{"compound": "ordered Cs0.5Rb0.5GaS2", "space_group": "C2", "system": "(100) facet, 10.6 Å thick film", "method": "PBE+D4", "electron affinity (EA) [eV]": 2.5}
{"compound": "ordered Hf0.25Ti0.75NCl", "space_group": "Cmm2", "method": "PBE+D3(BJ)", "lattice parameter along the a axis [Å]": 6.618, "lattice parameter b [Å]": 7.957, "unit cell dimension c [Å]": 7.830, "mass density [g/cm^3]": 4.188, "average nearest-neighbour interatomic distance [Å]": 2.158, "mean spacing of neighbouring layers [Å]": 7.830}
{"compound": "Al2Ga4P3As3", "space_group": "Cm", "method": "SCAN", "electron effective mass [mₑ]": 0.11}
{"compound": "Fe2Co3Ni3", "space_group": "Fmmm", "system": "Al substituting for Ni (next to 6 Co, 4 Fe and 2 Ni), 16.7% Al", "method": "DFT-PBEsol", "lattice parameter along the a axis [Å]": 7.002, "lattice parameter b [Å]": 6.902, "unit cell dimension c [Å]": 7.107, "mean dopant–neighbour distance over the 12 closest atoms [Å]": 2.496, "volume change per atom [%]": 1.415}
{"compound": "NiPdSi2", "space_group": "Pmc21", "system": "(010) facet, 17.8 Å thick film", "method": "DFT-PBE", "near-Fermi-level density of states (DOS, window half-width ≈ 0.2 eV) [states/eV per atom]": 0.421}
{"compound": "ordered Cd0.5Hg0.5S", "space_group": "Pmn21", "system": "(100) facet, 8.5 Å thick film", "method": "DFT-r2SCAN", "surface energy γ [J m⁻²]": 0.3}
{"compound": "AlInCO", "space_group": "P3m1", "system": "(11-20) facet, 6.8 Å thick film", "method": "DFT-PBEsol", "remark": "doubtful", "work function [eV]": 4.7}
{"compound": "L12 Al3Hf", "system": "(111) facet, 16.4 Å thick film", "method": "DFT-PBEsol", "average nearest-neighbour interatomic distance [Å]": 2.825, "film thickness t from the outermost nuclear positions [Å]": 14.41, "minimum nearest-neighbour distance [Å]": 2.757}